Computed values

At the r²SCAN level, Cd5Be2STe6 (#8) shows an average first-shell bond length around the Be site of 2.411 Å.